{"compound": "In-Ga-Zn oxide (amorphous, 1:2:1 metal atomic ratio)", "system": "Ga atom (bonded to 4 O; 3.33 Å from the defect) at an O vacancy holding one H (charge -1; as H on metal; the missing O was bonded to 1 In and 2 Ga; nearest metals Ga at 1.9 Å, In at 2.0 Å, Ga at 2.5 Å, Zn at 2.7 Å and In at 3.1 Å)", "method": "HSE06 on r2SCAN geometries", "remark": "such values missed their lab check; a learned potential made the glass; metals trap two of the electrons, and in HSE06 such forms are almost never as stable as charge +1; includes a lasting rearrangement of the glass", "⁷¹Ga quadrupolar coupling constant C_Q [MHz]": 19.1}
{"compound": "amorphous In-Ga mixed oxide with a molar In-to-Ga ratio of 1:5", "system": "Ga atom (with a share of the trapped electrons; neighbours O at 1.88, 1.89 and 1.96 Å; nearest metal Ga at 2.41 Å; 2.7 Å from the defect) at interstitial H (charge -1; as a hydroxyl; nearest metals Ga at 2.3 Å, Ga at 2.5 Å, Ga at 2.6 Å, Ga at 2.7 Å and Ga at 2.7 Å)", "method": "r2SCAN", "remark": "such values missed their lab check; a learned potential made the glass; metals trap two of the electrons, and in HSE06 such forms are almost never as stable as charge +1; includes a lasting rearrangement of the glass", "⁷¹Ga quadrupolar coupling constant C_Q [MHz]": -30.6, "asymmetry ηQ of the quadrupole coupling tensor": 0.26}
{"compound": "In-Ga-Zn oxide (amorphous, 2:3:1 metal atomic ratio)", "system": "Ga atom (bonded to 4 O at 1.84 to 1.88 Å) (the lower in coupling of 2 such), defect-free, quenched sample 7", "method": "r2SCAN", "remark": "such values missed their lab check; a learned potential made the glass", "⁷¹Ga quadrupolar coupling constant C_Q [MHz]": -15.7, "asymmetry ηQ of the quadrupole coupling tensor": 0.34}
{"compound": "amorphous Ga-Zn mixed oxide with a molar Ga-to-Zn ratio of 5:1", "system": "Ga atom (bonded to 5 O; 3.20 Å from the defect) at interstitial H (charge -1; as a hydroxyl; nearest metals Ga at 2.4 Å, Ga at 2.6 Å, Zn at 2.7 Å, Ga at 3.0 Å and Ga at 3.2 Å)", "method": "r2SCAN", "remark": "such values missed their lab check; a learned potential made the glass; metals trap two of the electrons; includes a lasting rearrangement of the glass", "⁷¹Ga quadrupolar coupling constant C_Q [MHz]": 6.1, "asymmetry ηQ of the quadrupole coupling tensor": 0.85}